When the etch step (*Ge)2GeBr2 + HBr(g) → (*Ge)GeBr3 + *GeH (HBr breaking the Ge-Ge back bond; once the site has reacted with 1 HBr) on (111)-oriented germanium in which every top surface atom carries one H atom (simulation cell of 1.25 nm²) is calculated with rev-vdW-DF2//r2SCAN+rVV10 (remark: r2SCAN+rVV10 missed its lab check on barriers), the activation energy from the adsorbed state is 1.52 eV, the transition-state energy relative to the separated reactants is 1.24 eV and the reverse barrier is 1.40 eV.